DFT results

We ran PBEsol on SrTi₂SnO₆ (strontium titanium tin oxide) [Fm-3m] and found that its mean atomic volume is 12 Å^3/atom.